First-principles data

Crystal  Symmetry  Theory  Mean electron mass [m_e]
CdAg2SiSeTe3  Cm  DFT-r2SCAN  0.10